Calculated properties

We ran HSE06 hybrid DFT on cubic Hf3N4 and found that its elastic constant C33 is 420 GPa, its elastic constant C44 is 119 GPa and its elastic constant C66 is 119 GPa.

When MgIn2S4 [Imma] (on the r2SCAN structure) is calculated with an optimally tuned hybrid with spin-orbit coupling, the calculated direct gap Eg^dir is 2.43 eV.

Experimentally, NaBr (Fm-3m) has a bulk modulus of 19.9 GPa (298 K). When rock salt NaBr is calculated with optB88-vdW, the B0 is 23 GPa.

Experiment gives AuI (P42/ncm) a formation enthalpy of 0 eV/atom (298 K). When AuI [P4_2/ncm] is calculated with PET-OMat (a learned potential that was trained on PBE), at its own relaxed structure and not DFT's, the E_form is -0.08 eV/atom.